Computed values

orthorhombic GeSe, Mg interstitial by DD-RSH-CAM (remark: this charge state isn't settled) => distance between Mg and its nearest neighbor Se in the +2 charge state 2.53 Å